r²SCAN run on amorphous InGaZnO4 of low density (4.75 g/cm³), In atom (bonded to 4 O; 3.67 Å from the defect) at an O vacancy (charge +2; the missing O was bonded to 1 In and 2 Ga; nearest metals Ga at 1.9 Å, Ga at 2.0 Å, In at 2.4 Å, Ga at 3.3 Å and Ga at 3.5 Å) (remark: such values missed their lab check, which had only other elements; a learned potential made the glass; the sign means little, as η is near 1) finished: ¹¹⁵In nuclear quadrupole coupling constant (C_Q) = 358 MHz, EFG asymmetry parameter η = 0.90